SrAlGa5 in P4mm by MACE-MPA-0 (machine-learned potential) (remark: doubtful: the cell and its end members may not have kept one structure) → E$_{mix}$ (ref. SrGa$_{6}$ and SrAl$_{6}$, both P4/mmm) 2.964 meV/atom